## ordered Mg0.25Hg0.5Zn0.25S (R3m, rhombohedral)
optB88-vdW results
formation energy: -0.72 eV/atom